Task: estimate the r2SCANh result for TlAgS2 [I-42d].
Answer: calculated bandgap 0.38 eV
As measured, TlAgS2 (phase not stated) has a band gap of 1.1 eV.